First-principles data

crystal	space group	method	atomic volume [Å³ per atom]
NbHf<sub>3</sub>N<sub>4</sub>	R-3m	DFT (r2SCAN)	11.4